Calculated properties

Compound; Symmetry; System; Method; Result
Ga₂Sr₂O₅; No. 61; -; HSE06; "computed Eg^dir 4.82 eV; computed band gap with SOC 4.82 eV"
ZnMg₂Te₃; No. 9; -; r2SCAN+rVV10; V/N 31.6 Å³ per atom
Y₂O₄; No. 12; -; HSE06; "wavenumber of the strongest Raman band above 50 cm⁻¹ at the HSE06 level 989 1/cm; Raman scattering efficiency of the strongest peak above 50 cm⁻¹ (HSE06) 168.6 10⁻⁹ per cm and steradian; total Raman scattering efficiency above 50 cm⁻¹ (HSE06, LO modes excluded) 429.2 10⁻⁹ per cm and steradian; area of the most intense Raman band as a percentage of the total spectral area (HSE06) 39 %; HSE06 maximum zone-center phonon frequency without the non-analytical term correction 989 1/cm"
pyrite-type CdS2; Pa-3; -; TASK; computed bandgap 2.20 eV
HfLaSbO₆; No. 149; -; HSE06; computed bandgap 5.26 eV
Pt₃Pa(101̄0) slab; No. 194; -; r2SCAN; surface energy per unit area 1.61 J m⁻²
CaO3; Aea2; wavelength: 589; HSE06; "589 nm refractive index calculated with the HSE06 hybrid functional 1.68; birefringence at 589 nm from the HSE06 band structure 0.054"
orthorhombic bismuth manganese trioxide(100) slab; -; -; r2SCAN+rVV10; surface energy per unit area 0.95 J m⁻²